Calculated properties

DFT (PBEsol) gives MgHfSb (P4/nmm, no. 129) a frequency of the lowest Γ-point optical mode (negative values denote imaginary frequencies) of 92.49 cm^-1, a basal-plane resistivity due to electron-phonon scattering at 300 K of 8.921 μΩ cm, a c-axis electron-phonon resistivity at 300 K of 106.3 μΩ cm, an electron-phonon mass enhancement parameter λ of 0.101 and an electronic MFP λe (T = 300 K) of 24.90 nm.
r2SCAN+D3(BJ) gives Zr₃S₅Te (P3m1, no. 156) (under 3 GPa) a frequency of the lowest Γ-point optical mode (negative values denote imaginary frequencies) of 31.83 cm^-1.
hybrid DFT (HSE06) predicts that Fe₅W₃ (R32, no. 155) has a frequency of the lowest Γ-point optical mode (negative values denote imaginary frequencies) of 101.8 cm^-1.
HISS gives Y2Ru2Ga (Immm) a frequency of the lowest Γ-point optical mode (negative values denote imaginary frequencies) of 102.6 cm^-1.
DFT (PBEsol) predicts that Ti₄RhPd (P4/mmm, no. 123) has a frequency of the lowest Γ-point optical mode (negative values denote imaginary frequencies) of 104.4 cm^-1, a basal-plane resistivity due to electron-phonon scattering at 300 K of 19.43 μΩ cm, a c-axis electron-phonon resistivity at 300 K of 35.69 μΩ cm, an electron-phonon mass enhancement parameter λ of 0.332 and an electronic MFP λe (T = 300 K) of 6.383 nm.
DFT (PBEsol) gives ZrAgAu (I4mm, no. 107) a frequency of the lowest Γ-point optical mode (negative values denote imaginary frequencies) of 115.2 cm^-1.
DFT (PBEsol) gives Hf₅TiS₆ (P-62m, no. 189) ((0001)-plane biaxial strain: +2%) a frequency of the lowest Γ-point optical mode (negative values denote imaginary frequencies) of 121.9 cm^-1.
PET-OMAD-S (machine-learned potential) predicts that rock-salt MgSe (Fm-3m, no. 225) (applied [110]–[001] shear of +3.6%) has a frequency of the lowest Γ-point optical mode (negative values denote imaginary frequencies) of 187.7 cm^-1, an average lattice thermal conductivity at 300 K of 9.685 W m⁻¹ K⁻¹ and a direction-averaged lattice contribution to the thermal conductivity at 300 K with every element isotopically pure of 9.935 W m⁻¹ K⁻¹.